Calculated properties

compound  symmetry  theory  lowest optical phonon at the zone centre (negative if imaginary) [cm⁻¹]
Li2Hg2PSb  R3m  r2SCAN meta-GGA  27.14